DFT results

PBEsol run on Zn3ScS4 in Cmmm, on the lattice of Mg3ScS4 finished: DOS near EF (about ±0.2 eV) = 0.371 states/eV per atom
HSE06 run on In2GaAs2Sb in P3m1, -1.6% uniaxial strain along [0001] finished: DOS near EF (about ±0.2 eV) = 0.036 states/eV per atom
r²SCAN+D3(BJ) run on GaSb2BAs4 in P3m1 finished: DOS near EF (about ±0.2 eV) = 0.381 states/eV per atom
WC run on LaNiCuSi in P63mc, using the SrNiCuSi cell parameters finished: DOS near EF (about ±0.2 eV) = 0.717 states/eV per atom
r2SCAN run on GeSiC in Imm2, -1.5% uniaxial deformation along [100] finished: DOS near EF (about ±0.2 eV) = 0.070 states/eV per atom, E_strain = 2.729 meV atom⁻¹, uniaxial stress σ (positive in tension) = -3.834 GPa
rSCAN run on scandium monotelluride in P-6m2 finished: DOS near EF (about ±0.2 eV) = 1.334 states/eV per atom, average Fermi velocity = 2.589 10⁵ m/s, unscreened plasma energy averaged over polarisation directions = 3.526 eV, Drude ħω_p (ab-plane component) = 3.610 eV, free-carrier plasma energy in the c direction = 3.349 eV, direction-averaged ρλ = 12.39 10⁻¹⁶ Ω m²
PBEsol run on ZrIr in Cmcm finished: DOS near EF (about ±0.2 eV) = 0.785 states/eV per atom
LDA run on InP2O4Br in P4/mmm finished: DOS near EF (about ±0.2 eV) = 0.109 states/eV per atom
HISS+SOC run on WMoRu5Ir in Amm2 finished: DOS near EF (about ±0.2 eV) = 0.578 states/eV per atom
LDA run on MgHf3N4 in Pm-3m, shear strain of +2.4% between the [001] and [110] directions finished: DOS near EF (about ±0.2 eV) = 0.147 states/eV per atom, E_strain = 3.413 meV atom⁻¹, shear stress = 4.223 GPa
BEEF-vdW run on Hf3ZrC2N2 in P4mm finished: DOS near EF (about ±0.2 eV) = 0.201 states/eV per atom
r²SCAN+SOC run on Cd4SSe2Te in R3m finished: DOS near EF (about ±0.2 eV) = 0.121 states/eV per atom